DFT results

a-InGaZnO₄ at a low density of 5.53 g/cm³, O atom (bonded to 2 In and 1 Zn at 1.94 to 2.07 Å), defect-free, melt-quenched sample 2 by r2SCAN with semicore states (remark: such values missed their lab check; a learned potential made the glass) => quadrupole coupling C_Q of ¹⁷O 5.39 MHz